Crystal  Space group  Theory  Result
K3Bi3NpSe8  R-3m  r2SCAN+rVV10  electron density of states mass 6.7 m_e; effective density of conduction states at 300 K 4.4e+20 per cm³; distance to the next conduction band of its spin 0.00 eV; hole mass 1.5 m_e; hole density of states mass 3.1 m_e; effective density of valence states at 300 K 1.4e+20 per cm³
AgCuS  Pnma  r2SCAN shifted to the HSE06 gap  refractive index at 589 nm (along a) 3.21; refractive index at 589 nm (along b) 3.65; refractive index at 589 nm (along c) 3.21
C6H16GeI2P2  P-1  r2SCAN+rVV10  energy above hull 24 meV/atom; cohesive energy 3.84 eV/atom; density 2.39 g/cm³; formation energy with spin-orbit coupling -0.219 eV/atom
LiMn3Cl8  C2/m  r2SCAN+U+rVV10  mean Bader basin volume (Li) 3.5 Å³; mean Bader basin volume (Mn) 10.6 Å³; mean Bader basin volume (Cl) 28.5 Å³
MgRhGa2  P2_1/c  r2SCAN  plasma frequency 2.45 eV; rms Fermi velocity 3.93 ×10⁵ m/s; resistivity times mean free path 34.8 ×10⁻¹⁶ Ω m²; lowest plasma frequency 1.98 eV; highest plasma frequency 2.75 eV; resistivity times mean free path along best axis 28.3 ×10⁻¹⁶ Ω m²
LiCrAsO  Pmma  HSE06  theoretical band gap 0.00 eV
Rb2GeVF6  Fm-3m  r2SCAN+U  site moments (V) 2.28 μB
DyPdSn  Pnma  r2SCAN  mean interband ε2 from 800 to 2500 nm 19
Au2Zn2In  P4/mbm  r2SCAN  volume 17.9 Å³ per atom
BaBi2O6  Fddd  r2SCAN  mean Bader basin volume (Ba) 26.4 Å³; mean Bader basin volume (Bi) 13.2 Å³; mean Bader basin volume (O) 17.1 Å³
SmTl3  Pm-3m  r2SCAN  interband ε2 (3 eV) 11; interband ε2 (5 eV) 5.7
SrCaPdGa  Amm2  r2SCAN  unscreened plasma energy of free electrons 4.11 eV; least unscreened plasma energy over polarisations 2.40 eV; lowest plasmon 7.10 eV; plasmonic quality −ε1/ε2 at 633 nm 0.65; sunlight absorbed by an opaque piece 38 %; daylight through a 10 nm film 38 %